Computed values

Compound  Case  Functional  Length of the new H-Al bond in the product [Å]  Length of the new Si-As bond in the product [Å]
otherwise clean AlAs(110)  reaction SiH3* → SiH2* + H* (decomposition of an adsorbed fragment; the group's H moves to a surface Al atom that is two bonds from its site, and its Si atom bonds to a surface As atom that is three or more bonds from its site) at two bonded surface atoms (Al-SiH3 and As-H), 1.36 nm² cell  r2SCAN+rVV10  1.59  2.48